DFT results

The (001) face of C54 titanium disilicide (8.5 Å thick) was studied in PW91, where its density of states N(E) averaged over approximately E_F ± 0.2 eV equals 0.738 states/eV per atom.

Within DFT (r2SCAN), alpha-sodium carbonate is found to have an a-axis lattice constant of 5.217 Å, a lattice constant c of 6.096 Å, a ρ_calc of 2.450 g/cc, a ⟨d_NN⟩ of 1.680 Å and a mean separation ⟨d⟩ between sodium and its 6 closest neighbors of 2.458 Å. In the lab, it shows a = 5.22, c = 6.75 Å (α, Na2SO4(I) type, high-temperature hexagonal phase). In the lab, Na2CO3 (C2/m) shows a density of 2.5 g/cm³ (298 K).